Computed values

Calculations on an Al vacancy defect complexed with a N-on-O substitution in corundum (Al2O3) (charge -1, spin 1/2, about C1 symmetry, nucleus: Al with 5 O at 1.82 to 2.02 Å and 1 N at 2.00 Å, 2.0 Å from the atom with the most spin) with PBEsol on HSE06 geometries yield a quadrupole coupling eQVzz/h of ²⁷Al of 3.28 MHz and a net spin on the atom (in its Voronoi cell) of 0.002 electrons.